With harmonic transition-state theory on rev-vdW-DF2, we obtain for cleavage of hydrogen from surface-bound SiHI3, with SiI3 and H both staying adsorbed, on tetragonal MoSi2(112) terminated by silicon (remark: this method missed its lab check on barriers; a pose with a barely broken bond is lower; further bonds break past the saddle) a log10 of the forward rate constant in s⁻¹ at 200 °C of 11.9, a log10 of the forward rate constant in s⁻¹ at 300 °C of 12.1 and a log10 of the forward rate constant in s⁻¹ at 400 °C of 12.3.
With harmonic transition-state theory on r2SCAN+rVV10//rev-vdW-DF2, we obtain for CCHC(O)CHCC* dissociation into CCHC(O)CHC* and C* on Rh(211) (remark: the same calculation in rev-vdW-DF2 missed its lab check on barriers; the slab's lower magnetic state isn't used) a log10 of the forward rate constant in s⁻¹ at 200 °C of 2.0, a log10 of the forward rate constant in s⁻¹ at 300 °C of 3.9, a log10 of the forward rate constant in s⁻¹ at 400 °C of 5.4 and a log10(k_rev/s⁻¹) at 300 °C, per site at unit coverages of -2.2.
Calculations on CH3CHO* → CH3CO* + H* on Ir(111) with harmonic transition-state theory on rev-vdW-DF2 (remark: this method missed its lab check on barriers; the saddle is mainly another motion than the bond's breaking) yield a log10 of the forward rate constant in s⁻¹ at 200 °C of 11.6, a log10 of the forward rate constant in s⁻¹ at 300 °C of 11.8, a log10 of the forward rate constant in s⁻¹ at 400 °C of 12.0, a log10(k_rev/s⁻¹) at 300 °C, per site at unit coverages of 2.5 and a log10 of the fraction of gas-phase collisions with the surface that lead to reaction at 300 °C of 0.0.
Calculations on the reaction CH2C(C)C(C)CH2* → 2 CH2CC* on Ru(10-15) with harmonic transition-state theory on rev-vdW-DF2 (remark: this method missed its lab check on barriers) yield a log10 of the forward rate constant in s⁻¹ at 200 °C of 4.3, a log10 of the forward rate constant in s⁻¹ at 300 °C of 5.9, a log10 of the forward rate constant in s⁻¹ at 400 °C of 7.0 and a log10(k_rev/s⁻¹) at 300 °C, per site at unit coverages of 0.7.